Computed values

Hf3S5Te (space group P31m) by PET-OMat-S+D3(BJ) (machine-learned potential) (remark: without LO-TO splitting) → highest optical phonon frequency at Γ 316 cm^-1
Sr2CaMg3, (110) film, about 9 Å thick (on the ordered crystal's own axes), with Na for the outermost Ca by HISS+SOC → work function Φ 2.79 eV
Mg2TiIr5B2 (space group P4/mbm), substitutional niobium impurity at the titanium site, 1 in 4 by r²SCAN (remark: doubtful) → substitution energy 1.06 eV
Mg2YAs2 (space group P-3m1) by PET-MAD-S 1.6 (machine-learned potential) → Hill shear modulus 35.57 GPa, Hill-averaged Young's modulus 89.91 GPa, single-crystal elastic constant C11 109.0 GPa, single-crystal elastic constant C12 45.84 GPa, single-crystal elastic constant C13 41.10 GPa, single-crystal elastic constant C33 98.68 GPa